Calculated properties

Ag$_2$CrO$_4$ [Fddd, No. 70]; r2SCAN meta-GGA; convex hull distance ΔE$_{hull}$: 8 meV atom⁻¹; cohesion energy: 4.11 eV/atom; density: 5.71 g/cm3 [measured: Ag2CrO4 (Pnma): density = 5.625 g/cm³ (298 K)]
Ca$_8$Mg$_2$Ir [C2/m, No. 12]; r2SCAN meta-GGA; elastic modulus c$_{11}$: 32.4 GPa; elastic modulus c$_{12}$: 18.3 GPa; elastic modulus c$_{13}$: 18.8 GPa; elastic modulus c$_{22}$: 40.7 GPa; elastic modulus c$_{23}$: 14.1 GPa; elastic modulus c$_{33}$: 42.6 GPa